* tetragonal RuO2 (P42/mnm), N interstitial migration, at rest N takes a site of O and pushes that atom out, at the highest saddle for diffusion in three dimensions, N next to 2 O and 2 Ru: DFT (r2SCAN) (remark: run without spin, though r2SCAN would give the crystal moments) shortest nitrogen-oxygen distance 1.73 Å, shortest nitrogen-ruthenium distance 1.87 Å, shortest distance from N to any O site of the undistorted host lattice 1.28 Å, jump length of N 1.42 Å
* β-Si3N4(10-10) with 4.5 × 10¹⁴ NH2/cm² and 4.5 × 10¹⁴ NH/cm², etch step (*N)3Si(NH2) + HF(g) + NH3(g) → (*N)2SiF(NH2) + *NH + NH3(g) (HF breaking the Si-N back bond, with NH3 as the proton's relay), 1.32 nm² cell: rev-vdW-DF2//r2SCAN+rVV10 (remark: not checked against measurements) total adsorption energy of the two co-adsorbed reactants (negative for exothermic adsorption) -1.43 eV, reaction energy from separated reactants to separated products -0.48 eV, ΔE on going from isolated reactants to isolated products at the preferred site among those tested -0.77 eV
* H-terminated Ge(100)-(2×1) (one H per dimer atom), etch step (*Ge)2(*GeH)GeCl + HF(g) → (*Ge)2GeClF + *GeH2 (HF breaking the Ge-Ge dimer bond), 1.28 nm² cell: transition-state theory on RPBE//r2SCAN+rVV10 (remark: r2SCAN+rVV10 missed its lab check on barriers) log₁₀[r(1 Torr, 25 °C)/s⁻¹] for reaction from the gas phase (r per free site) -21.3, log₁₀[r(1 Torr, 250 °C)/s⁻¹] for reaction from the gas phase (r per free site) -10.7, log₁₀[r(1 Torr, 600 °C)/s⁻¹] for reaction from the gas phase (r per free site) -5.0
* amorphous phase of In-Ga-Zn-O with 3:1:2 cation stoichiometry, O atom (neighbours Zn at 1.97 Å (which has 4 O), In at 2.10 Å (6 O), In at 2.19 Å (4 O), In at 2.42 Å (7 O); 3.58 Å from the defect) at an O vacancy (charge 0; the missing O was bonded to 3 In and 1 Ga; nearest metals In at 1.9 Å, In at 2.1 Å, In at 2.3 Å, Ga at 2.9 Å and Zn at 3.3 Å), 1 eV broadening, energy scale calibrated to ZnO's measured peak: LAK with a full core hole on r2SCAN geometries (remark: not checked against measurements; a learned potential made the glass) O K-edge XAS peak cross-section (1st of 4 peaks) 0.95 Mb, oxygen K-edge photoabsorption cross section at peak 2 of 4 0.81 Mb, O K-edge absorption cross section at the 3rd of 4 peaks 0.57 Mb, O K-edge XAS intensity at the top of peak 4 of 4 (as a cross section) 0.37 Mb
* gas-phase ion-pair formation e⁻ + Ir(NMe2)2 → Ir(NMe2)⁻ + NMe2⁺ (rearranged) + e⁻: B2GP-PLYP-D3(BJ)//ωB97X-D3(BJ) (remark: not checked against measurements; spin-contaminated) thermodynamic energy threshold E_thr at 0 K 8.51 eV
* amorphous phase of In-Ga-Zn-O with 1:2:1 cation stoichiometry, In atom (bonded to 6 O; 3.88 Å from the defect) at an O vacancy holding one H (charge +1; as H on metal; the missing O was bonded to 1 In and 2 Ga; nearest metals Ga at 1.7 Å, In at 2.7 Å, Ga at 2.9 Å, Ga at 3.0 Å and Zn at 3.1 Å): LAK on r2SCAN geometries (remark: such values missed their lab check, which had only other elements; a learned potential made the glass) ¹¹⁵In NQCC (C_Q) -123 MHz
* reactant complex of the gas-phase ligand exchange Hf(N(CH3)2)3Cp + SiH2Cl2 → Hf(N(CH3)2)2CpCl + SiH2ClN(CH3)2, singlet: ωB97X-D3(BJ) r_Hf–N (bond cleaved in the reaction) 2.30 Å, Hf-N MBO (bond broken on reaction) 0.42, r_Si–Cl (bond cleaved in the reaction) 2.08 Å, Si-Cl MBO (bond broken on reaction) 1.12, separation of the hafnium and chlorine atoms between which the reaction forms a bond 4.09 Å, Mayer bond order of the Hf–Cl bond formed in the reaction 0.04
* alpha-quartz SiO2, defect pair of O-site S and an interstitial Li atom, net spin 0 μB at charge +1 and 1 μB at charge 0: HISS (remark: one charge is never the lowest (negative U); the pair isn't bound at some charges; from an extrapolated curve; such values missed their lab check) relaxation energy in charge state 0, from the equilibrium geometry of charge state +1 3.62 eV
* ZnO (P63mc) with Ce on 2.08% of the Zn sites (8.8×10²⁰ cm⁻³), periodic array of neutral dopants, at the undoped r2SCAN lattice, site symmetry m, no spin-orbit coupling: TASK on r2SCAN geometries (remark: not checked against measurements; another form is close in energy, and other methods may prefer it; the relaxation didn't fully converge) mean energy of the lowest majority-spin Ce f level in the conduction band (above the valence band edge) 2.93 eV, bottom of the lowest majority-spin Ce f level in the conduction band (above the valence band edge) 2.92 eV, top of the lowest majority-spin Ce f level in the conduction band (above the valence band edge) 2.93 eV, filling of the lowest majority-spin Ce f level in the conduction band 95 %, share on Ce of the lowest majority-spin Ce f level in the conduction band 97 %
* aqueous conversion of [Bi(C2H7NO)(OH)(H2O)3]²⁺ (pentagonal pyramidal, singlet, ligand bound by 1 alcohol OH and 1 amine N, protonated at coordinated alcohol O) to [Bi(C2H6NO)(H2O)4]²⁺ (pentagonal pyramidal, singlet, ligand bound by 1 alcohol O and 1 amine N), balanced by liquid water; ligand, in any protonation state: ethanolamine: r2SCAN-D4/SMD//B3LYP-D4 with no outer waters (remark: not checked against measurements) standard-state Gibbs free energy change (25 °C) 0.8 kJ/mol
* the reaction SiH3Cl* → SiH2Cl* + H* on Si-terminated tetragonal WSi2(112) precovered with 4.0 N(CH3)2 per nm², 1.24 nm² cell: harmonic transition-state theory on RPBE//rev-vdW-DF2 base-10 logarithm of the per-site reverse rate constant in s⁻¹ at 300 °C and unit coverages 1.5, log10 of the reactive sticking coefficient at 300 °C, neglecting site blocking by the layer -16.6
* H-terminated Si(100)-(2×1) (one H per dimer atom), band of the antisymmetric C-H stretch of CH3 bonded to C (the higher in wavenumber of 2 such; 4 modes per cell) at the reacting site after the step Si-H* + Ir(acac)3 → Si-Ir(acac)2* + Hacac, 1.2 nm² cell: r2SCAN+rVV10 (remark: not checked against measurements; the product may have lower forms) IR intensity per cell with the field normal to the surface 2.9 km/mol
* hydroxylated (0001) surface of hexagonal La2O3 with 10.0 OH groups per nm², surface O atom (bonded to H and 2 La, and to Al of the adsorbate; 0.2 Å above the adsorbate-free surface's top heavy atom) beside the adsorbed product of the step O-AlMeCl* + H2O → O-AlCl(OH)* + CH4 (earlier: AlMe2Cl monomer binds at O-H and loses Me as CH4), coverage 0.83 per nm²: r2SCAN+rVV10 (remark: one of several forms of this termination; the surface is metastable, as it has a lower form; the product may have lower forms) O-H bond distance 0.96 Å, d_min(O–La) 2.61 Å, length of the longest oxygen–lanthanum bond 2.75 Å, r(O_surf–Al_ads) 1.80 Å
* fluorinated monoclinic HfO2(-111), with 18.3 F per nm², one impact of a neutral 25 eV Xe atom, incident along the normal, aimed at a point 0.1 Å from the highest Hf atom, on a line that passes 0.54 Å from F 1.8 Å above the top and 0.10 Å from Hf at the top, slab at 0 K, at the moment of the greatest force on the projectile: RPBE on r2SCAN geometries (remark: not checked against measurements; one trajectory, not a mean) potential energy with respect to the substrate at rest and the projectile at infinite separation 14.04 eV
* amorphous phase of In-Ga-Zn-O with 1:4:1 cation stoichiometry, O atom (bonded to 2 Ga and 1 Zn at 1.84 to 2.03 Å), defect-free, quenched sample 8: r2SCAN with semicore states (remark: such values missed their lab check; a learned potential made the glass) ¹⁷O quadrupole coupling C_Q (eQV_zz/h) 3.76 MHz
* H at an O vacancy near the interface of Al-doped HfO2/SiO2 on Si(001), 0.5 Å into the amorphous SiO2 from interface 2, the first interface of SiO2 with HfO2: hybrid DFT (HSE06) (remark: one site in one model; this method missed its lab check) isotropic Si-29 hyperfine coupling constant of the atom with the largest spin density, charge state 0 -1212.8 MHz
* amorphous oxide of In and Ga in the atomic ratio 2:1, O atom (bonded to 4 In; 2.59 Å from the defect) at an O vacancy holding two H (charge 0; as two H on metals; the missing O was bonded to 4 In; nearest metals In at 2.2 Å, In at 2.2 Å, In at 2.3 Å, In at 2.4 Å and Ga at 3.7 Å): HSE06 on r2SCAN geometries (remark: such values missed their lab check; a learned potential made the glass) ¹⁷O quadrupole coupling C_Q (eQV_zz/h) 2.42 MHz
* cubic SiC (F-43m), substitutional F on the C site at the Si core of the Lomer edge dislocation, Burgers vector 1/2⟨110⟩, line along ⟨110⟩, glide plane (001), core structure: 5/7 ring, one defect per 12.3 Å of line: HSE06 on r2SCAN geometries (remark: not checked against measurements; the crystal between the cell's cores is strongly sheared) most stable charge state at the dislocation core with the Fermi level at mid-gap 1 e, thermodynamically stable defect charge state in bulk, midgap Fermi level 2 e, Fermi level above the bulk VBM at which the defect at the core changes between charge states +3 and +1 0.91 eV, Fermi level above the bulk VBM at which the defect at the core changes between charge states +1 and 0 1.79 eV, charge transition level ε(+3/+2) in the bulk, relative to the VBM 1.09 eV, charge transition level ε(+2/+1) in the bulk, relative to the VBM 1.24 eV
* missing O atom with F added, near the boundary of amorphous Al2O3 on amorphous SiO2, 0.5 Å into the amorphous Al2O3 from interface 2: hybrid DFT (HSE06) (remark: one site in one model; includes a wider rearrangement of the stack; a lower structure may be missing; not checked against measurements) energy change on passivation, atoms exchanged with F2 molecules, Fermi level at midgap of amorphous Al2O3 (negative if exothermic) -5.27 eV, E_reaction (passivation by HF, −1/2 H2) at E_F = E_midgap of a-Al2O3, negative for exothermic -2.37 eV
* the reaction [CH3][N]1[SiH2]2[N]([CH3])[C]12[CH3]* → [CH3][N]1[SiH]2[N]([CH3])[C]12[CH3]* + H* on Ni/Si-terminated NiSi(010) (axes b < a < c): harmonic transition-state theory on r2SCAN+rVV10//rev-vdW-DF2 (remark: the same calculation in rev-vdW-DF2 missed its lab check on barriers; a bond is so stretched that an adsorbate may be little more than its pieces) log10 of the rate constant of the forward reaction in s⁻¹ at 200 °C 11.3, log10 of the rate constant of the forward reaction in s⁻¹ at 300 °C 11.7, log10 of the rate constant of the forward reaction in s⁻¹ at 400 °C 12.0
* adsorbed BH2 on Me-amd-precovered (2.4 nm⁻²) Ru(10-15), 1.69 nm² cell, Me-amd: N,N'-dimethylacetamidinate: RPBE//rev-vdW-DF2 (remark: the same calculation in rev-vdW-DF2 missed its lab check on clean surfaces; the clean surface's cell may differ in width) ΔΔE_ads vs. clean surface (positive = weaker binding) 0.70 eV
* bare (111)-oriented iridium surface, C atom (bonded to 3 H and N) of intact adsorbed HNEtMe, coverage 0.98 per nm²: r2SCAN+rVV10 d_min(C–H) 1.09 Å, length of the longest carbon–hydrogen bond 1.10 Å, C-N bond distance 1.48 Å, vertical offset Δz from the highest non-H atom of the pre-adsorption surface 3.0 Å
* beta-Ga2O3 (C2/m), defect pair of Ga-site Si and Ga-site Ti, charge +1, spin 1/2, on the Ga site with 4 O at a mean 1.84 Å and the Ga site with 6 O at a mean 2.00 Å, about Cs symmetry, nucleus: Ga with 6 O at 1.93 to 2.08 Å, 3.07 Å from the atom with the most spin, mean of 2 alike: r2SCAN on HSE06 geometries ⁶⁹Ga quadrupolar coupling constant C_Q -7.03 MHz, ∫(ρ↑ − ρ↓) dV over the atom's Voronoi cell 0.011 electrons
* monoclinic ZrO2, Zr-site Tc, charge -1, spin 1, about C1 symmetry, nucleus: Zr with 7 O at 2.06 to 2.28 Å, 3.34 Å from the atom with the most spin: hybrid DFT (HSE06) (remark: hardly checked against measurements for such a metal; the isotropic part is numerically unsure by about 3 MHz; the isotropic part lacks core polarization) A(⁹¹Zr) principal value (smallest in magnitude) -3.60 MHz, ⁹¹Zr hyperfine interaction tensor eigenvalue of second-largest magnitude -3.97 MHz, A(⁹¹Zr) principal value (largest in magnitude) -5.15 MHz